First-principles data

crystal	space group	method	result
AuGeSe<sub>3</sub>	C2/m	r2SCAN+rVV10	V<sub>zz</sub> at the Ge nucleus -1.79 ×10²¹ V/m²; EFG asymmetry parameter η at the Ge site 0.00; magnitude of the Ge quadrupole coupling constant 8.49 MHz; highest nuclear quadrupole resonance frequency of germanium 1.42 MHz
Au(SeH)Se	C2/m	r2SCAN+rVV10	V<sub>zz</sub> at the H nucleus 1.10 ×10²¹ V/m²; EFG asymmetry parameter η at the H site 0.01; magnitude of the H quadrupole coupling constant 0.076 MHz; highest nuclear quadrupole resonance frequency of hydrogen 0.057 MHz
RbAuH<sub>2</sub>F<sub>8</sub>	C2/m	r2SCAN+rVV10	V<sub>zz</sub> at the Rb nucleus 4.54 ×10²¹ V/m²; EFG asymmetry parameter η at the Rb site 0.87; magnitude of the Rb quadrupole coupling constant 14.6 MHz; highest nuclear quadrupole resonance frequency of rubidium 8.20 MHz; V<sub>zz</sub> at the H nucleus 3.61 ×10²¹ V/m²; EFG asymmetry parameter η at the H site 0.00
Zr<sub>3</sub>C<sub>2</sub>S	P6<sub>3</sub>/mmc	r2SCAN	V<sub>zz</sub> at the C nucleus 0.68 ×10²¹ V/m²; EFG asymmetry parameter η at the C site 0.00; V<sub>zz</sub> at the S nucleus 2.61 ×10²¹ V/m²; EFG asymmetry parameter η at the S site 0.00; magnitude of the S quadrupole coupling constant 4.38 MHz; highest nuclear quadrupole resonance frequency of sulfur 2.19 MHz